Calculated properties

HI adsorbed on the Rh(111) surface with 1.9 preadsorbed acetylacetonate ligands per nm², 1.57 nm² cell, acac: acetylacetonate | optB88-vdW//rev-vdW-DF2 (remark: the same calculation in rev-vdW-DF2 missed its lab check on clean surfaces; an adsorbed state may be short-lived; the clean surface's cell may differ in width) | adsorption energy difference from the bare surface (positive if weaker) 0.07 eV
SiH3SiHSiH3 adsorbed on Si-terminated Mo3Si(110) precovered with 7.4 Br per nm², surface cell area 1.35 nm² | RPBE//rev-vdW-DF2 (remark: the same calculation in rev-vdW-DF2 missed its lab check on clean surfaces; the layer rearranges into a higher form than its reference, and a lower one may exist; an adsorbate has partly split) | adsorption energy difference from the bare surface (positive if weaker) 3.43 eV
CH3O on the DMBD-covered Ru(10-15) surface (1.2 DMBD nm⁻²), 1.69 nm² cell, dmbd: 2,3-dimethylbutadiene | rev-vdW-DF2 (remark: this method missed its lab check on clean surfaces; the clean surface's cell may differ in width) | adsorption energy difference from the bare surface (positive if weaker) -0.03 eV
(CH3)3CNH2 adsorbed on Mo(110) precovered with 2.3 (Cp) per nm², 1.75 nm² cell | r²SCAN+rVV10//rev-vdW-DF2 (remark: the same calculation in rev-vdW-DF2 missed its lab check on clean surfaces; the clean surface's cell may differ in width) | adsorption energy difference from the bare surface (positive if weaker) 0.31 eV
SiH3Cl on Ni/Si-terminated NiSi(111) with 1.3 iPr-amd nm⁻² preadsorbed, 1.54 nm² cell, iPr-amd: N,N'-diisopropylacetamidinate | r²SCAN+rVV10//rev-vdW-DF2 (remark: the same calculation in rev-vdW-DF2 missed its lab check on clean surfaces; an adsorbed state may be short-lived; the clean surface's cell may differ in width) | adsorption energy difference from the bare surface (positive if weaker) -0.12 eV
ScCp2Cl adsorbed on Al/Sc-terminated Al3Sc(111) precovered with 5.4 C2H5 per nm², surface cell area 2.03 nm² | r²SCAN+rVV10//rev-vdW-DF2 (remark: the same calculation in rev-vdW-DF2 missed its lab check on clean surfaces; it binds differently on the clean surface) | adsorption energy difference from the bare surface (positive if weaker) 0.64 eV